| compound | space group | case | functional | remark | result |
|---|---|---|---|---|---|
| trigonal Co3PdNi2 | P3m1, no. 156 | - | EAM (force field) | - | elastic stiffness c44 57.48 GPa; Poisson's ratio (Voigt–Reuss–Hill average) 0.337; longitudinal sound velocity v_l (polycrystalline) 5.261 km/s; v_t (polycrystal) 2.609 km/s; Debye characteristic temperature from elastic data 382.5 K |
| monoclinic IrSn4 | C2/m, no. 12 | neutral vacant tin site, 30-atom host supercell | HSE | - | N(E) within ~0.4 eV of E_F 0.336 states/eV per atom |
| monoclinic MnGa2O4 (manganese gallate) | C2/m, no. 12 | (010) surface plane, film 7.5 angstroms in thickness | r2SCAN+rVV10 | not the ground state | total magnetic moment per atom 0.71 Bohr magnetons per atom |
| Sr2IrN2 | I4/mmm | neutral N vacancy, 25-atom cell, from the pure elements | PET-OMAD-S (machine-learned potential) | - | formation enthalpy 2.59 eV |
| tetragonal PaCl4 (protactinium tetrachloride) | I4_1/amd, no. 141 | (110) surface plane, film 8.8 angstroms in thickness | r²SCAN | - | surface energy 0.16 J/m² |
| Y2ZrP3 | I4/mmm | neutral Zr interstitial, 30-atom cell, from the pure elements | r²SCAN | - | formation enthalpy 3.56 eV |
| tetragonal Cs2MgI4(100) surface | I4/mmm, no. 139 | film 8.7 angstroms in thickness | PBEsol+D3 | - | calculated E_gap 2.33 eV |
| MgYSc4 | P4/mmm | (101) surface, 9.6 Å film | HSE03 | - | workfunction 3.09 eV |
| orthorhombic Sc5Co2Ag | Fmmm, no. 69 | cadmium replacing silver, substitution level 1/4 | DFT-LDA | - | N(E) within ~0.4 eV of E_F 1.057 states/eV per atom |
| tetragonal FeCoNi4S8 | I-4m2, no. 119 | neutral cobalt self-interstitial, 28-atom cell, μ_i = μ_i(pure element) | AM05 | doubtful: it includes the strain energy of another functional's geometry | formation enthalpy -0.27 eV |
| tetragonal TiRh2Si | I4/mmm, no. 139 | - | MACE-MPA-0 (machine-learned potential) | - | Voigt–Reuss–Hill shear modulus 66.88 GPa; VRH Young's modulus 182.3 GPa; elastic stiffness c11 269.0 GPa; elastic stiffness c12 226.1 GPa; elastic stiffness c13 168.6 GPa; elastic stiffness c33 333.6 GPa |
| TaMoRu3Pt3 | P-6m2 | Cu substituting for Pt, 1 in 9 | TM | doubtful: it includes the strain energy of another functional's geometry | substitution energy 0.97 eV |
| ScTa2Fe9 | C2/m | Pb substituting for Ta, 1 in 6 | r²SCAN | - | N(E) within ~0.4 eV of E_F 0.588 states/eV per atom; electron spin polarization in an energy window around E_F -2.85 %; total spin magnetic moment of the cell 54.06 μB; highest spin moment of any atom 2.527 μB |
| monoclinic ordered In0.75Al0.25N | Pc, no. 7 | - | r²SCAN | - | unit-cell edge length a 5.550 Å; lattice parameter b 6.885 Å; length of lattice vector c 5.912 Å |
| monoclinic LiCoPO4 (lithium cobalt phosphate) | C2/c, no. 15 | neutral vacant oxygen site (3-fold site), 42-atom host supercell | r2SCAN+rVV10 | - | total spin magnetic moment of the cell 18 μB; highest spin moment of any atom 2.652 μB |
| LuH2Br | - | sheet | HSE | - | conduction band minimum below the vacuum level 2.81 eV |
| orthorhombic MnFe14Zn | Cmmm, no. 65 | neutral vacant iron site (site 4 of 6), 32-atom host supercell | r²SCAN | - | N(E) within ~0.4 eV of E_F 0.782 states/eV per atom; electron spin polarization in an energy window around E_F -57.71 %; total spin magnetic moment of the cell 77.86 μB; highest spin moment of any atom 3.186 μB |
| trigonal CoAl6Si2 | P31m, no. 157 | indium replacing silicon, substitution level 1/12 | DFT-LDA | - | N(E) within ~0.4 eV of E_F 0.269 states/eV per atom |
| Pt3Se4 | R-3m | neutral N interstitial, 28-atom cell | r2SCAN+rVV10 | - | N(E) within ~0.4 eV of E_F 0.361 states/eV per atom |
| VO | P4/nmm | neutral V vacancy, 32-atom cell | r2SCAN+D3(BJ)-ATM | doubtful: the cells may be in different spin or electronic states, so their differences needn't come from the stated change | N(E) within ~0.4 eV of E_F 0.265 states/eV per atom |
| ZrRh8Sb2 | Immm | (001) surface, 12.1 Å film | PET-OMAD-S (machine-learned potential) | - | surface energy 1.84 J/m² |
| monoclinic IrNiO4 | P2/c, no. 13 | - | PET-OMat-S (machine-learned potential) | without LO-TO splitting | maximum zone-center phonon frequency (no LO-TO splitting) 734 cm⁻¹ |
| tetragonal Zr5TaZn4 | P4/mmm, no. 123 | - | r²SCAN | - | calculated E_gap 0.00 eV |
| monoclinic La2Ir2Ni | C2/m, no. 12 | silver replacing iridium, substitution level 1/12 | r²SCAN | - | N(E) within ~0.4 eV of E_F 0.635 states/eV per atom |
| orthorhombic Mg2YNi | Cmcm, no. 63 | - | GGA-PBEsol | - | formation enthalpy -0.22 eV/atom |
| rhombohedral InGaZnO4 (IGZO) | R3m, no. 160 | strontium replacing indium, substitution level 1/4 | BEEF-vdW | doubtful: it includes the strain energy of another functional's geometry | substitution energy -0.50 eV |
| Y3Pt2Ni | P21/m | Sc substituting for Y (next to 1 Ni and 6 Pt), 1 in 12 | PET-OMat-S (machine-learned potential) | - | substitution energy 0.18 eV |
| Cs3IrF6 | C2/m | neutral F interstitial, 30-atom cell | GGA-PBEsol | - | calculated largest energy gap near the Fermi level 2.491 eV; calculated HOMO-LUMO energy gap ΔE_HL 0.000 eV |
| tetragonal FeCo2Pt(100) surface | I-4m2, no. 119 | film 5.4 angstroms in thickness | BEEF-vdW | - | N(E) within ~0.2 eV of E_F 1.138 states/eV per atom; electron spin polarization in an energy window around E_F -72.15 %; highest spin moment of any atom 3.038 μB |
| La2ScPt3Si4 | P-4m2 | neutral La vacancy, 30-atom cell | r²SCAN | - | N(E) within ~0.4 eV of E_F 0.462 states/eV per atom |
| trigonal ordered GaP0.25As0.75 | P3m1, no. 156 | neutral phosphorus on the gallium site (site 7 of 8), 48-atom cell, μ_i = μ_i(pure element) | PET-OMat-S (machine-learned potential) | - | formation enthalpy 2.29 eV |
| La5In3O | Fmmm | Ge substituting for In (9-fold site), 1 in 12 | r²SCAN | - | unit-cell edge length a 12.11 Å; lattice parameter b 12.14 Å; length of lattice vector c 14.95 Å; average distance from the dopant site to its 9 nearest neighbors 3.304 Å; volume change per atom -1.128 % |